DFT results

1. NbAuHg₂F₆ (P3̄1m): vdW-DF3-opt2 V/N 15.8 Å³/atom
2. ScSeI (Pmmn): r2SCAN+rVV10 electron DOS mass 3.239 m₀, electron effective mass in the lightest direction 1.21 m₀, maximum directional electron effective mass 3.98 m₀, energy separation to the next conduction band at the CBM 0.00 eV, hole density-of-states effective mass 0.59 m₀, minimum eigenvalue of the hole effective-mass tensor 0.237 m₀
3. ScO(HCO₂) (Pmm2): hybrid DFT (HSE06) calculated direct gap E_g^dir 3.77 eV
4. Cs₃H₃S₂ (C2): DFT (r2SCAN) V/N 27.9 Å³/atom
5. Ga₃IrLi₂ (P3̄m1): DFT (r2SCAN) V/N 13.8 Å³/atom
6. LiTiNS (P4/nmm), no spin: DFT (r2SCAN) ρ 2.66 g cm⁻³, cohesive energy E_c 5.05 eV atom⁻¹
7. Mg₂BaSb₂ (P3̄m1): a learned potential, quasi-harmonic to first order, on a structure that the potential relaxed and DFT didn't MLIP-predicted CLTE at T = 300 K, averaged over the three axes 11.6 ×10⁻⁶ K⁻¹, mean linear thermal expansion coefficient from 300 to 1000 K predicted by a machine-learning potential 12.0 ×10⁻⁶ K⁻¹, Grüneisen γ (300 K, ML potential) 1.17, α_V K_T (300 K, ML potential) 1.45 MPa/K, MLIP-predicted coefficient of thermal expansion α_a at 300 K 10.6 ×10⁻⁶ K⁻¹, α_b (300 K, MLIP) 10.6 ×10⁻⁶ K⁻¹
8. Nb₂N₃ (P4̄m2): DFT (r2SCAN) net magnetic moment μ 0.00 Bohr magnetons per atom
9. TiTl₂F₆ (P3̄m1): r2SCAN+rVV10 E_form -3.02 eV atom⁻¹
10. Ga₂BeNb (I4/mmm): DFT (r2SCAN) E_form -0.21 eV atom⁻¹
11. Zn₂MgN₂ (P3̄m1): DFT (r2SCAN) r2SCAN electronic dielectric constant 7.22
12. Sr2Bi2ICl (P4/nmm): rev-vdW-DF2 ρ 6.37 g cm⁻³, formation energy ΔE_cp relative to the most competing phases 35 meV per atom, N(E_F) 0.16 per eV per atom
13. LiAlC₂N₄ (C2/m): hybrid DFT (HSE06) calculated VBM–CBM gap 4.67 eV
14. TiNa₂Se₂S (C2/c): r2SCAN+rVV10 ρ 3.31 g cm⁻³, formation energy ΔE_cp relative to the most competing phases 48 meV per atom, cohesive energy E_c 3.97 eV atom⁻¹
15. ilmenite-type SnCdO₃: hybrid DFT (HSE06) calculated VBM–CBM gap 2.79 eV; vs experimental value: band gap 3.07 eV (ilmenite)
16. In₂Cd₂Mg₄Te (P3̄m1): r2SCAN, from the optical spectrum ħω_p (Drude) 5.70 eV
17. Zr2S3Cl (P3m1): rev-vdW-DF2 V/N 22.2 Å³/atom
18. NaVO₄H₂ (Fdd2): DFT (r2SCAN) ρ 2.64 g cm⁻³, formation energy ΔE_cp relative to the most competing phases 40 meV per atom, cohesive energy E_c 4.64 eV atom⁻¹
19. La₂GeI₂ (P3̄m1): HSE06+D3 E_form -1.45 eV atom⁻¹
20. MoTiNa₂O₆ (R3): HSE06, of the electrons alone, at long wavelengths birefringence Δn 0.399, optical refractive index 1.937
21. AlMgSi (Pnma): DFT (PBE) V/N 17.9 Å³/atom
22. TaKN₂ (Cm): DFT (r2SCAN) E_form -1.02 eV atom⁻¹
23. Be₃PtOs₄ (P4/mmm): DFT (r2SCAN) V/N 11.8 Å³/atom
24. Zn₄NaP₃ (P4/mmm): r2SCAN+rVV10 E_form -0.30 eV atom⁻¹
25. Ni₂Y₂I (Cmcm): r2SCAN+rVV10 E_form -0.72 eV atom⁻¹
26. NbOBr3 (P-421m): r2SCAN+rVV10 net magnetic moment μ 0.00 Bohr magnetons per atom
27. SnHgK₂Se₄ (I4̄2m): r2SCAN+rVV10 ρ 5.28 g cm⁻³, formation energy ΔE_cp relative to the most competing phases -26 meV per atom, cohesive energy E_c 2.99 eV atom⁻¹; vs experimental value: SnHgK2Se4 (tetragonal): density 5.237 g/cm³ (calculated from X-ray cell)
28. Au3NbTe4 (Fmm2): hybrid DFT (HSE06) calculated direct gap E_g^dir 1.33 eV
29. In₃AsTe₂Br₂ (P3m1): hybrid DFT (HSE06) calculated direct gap E_g^dir 1.28 eV
30. AuK (Cmcm): r2SCAN+rVV10 E_form -0.26 eV atom⁻¹
31. Mg6Ni16P7 (Fm-3m), compare: mixture: RPBE against the same mixture RPBE formation energy with respect to the mixture of competing phases 32 meV per atom
32. TaY₃O₇ (C222₁): DFT (r2SCAN) ρ 6.35 g cm⁻³, formation energy ΔE_cp relative to the most competing phases -12 meV per atom, cohesive energy E_c 7.37 eV atom⁻¹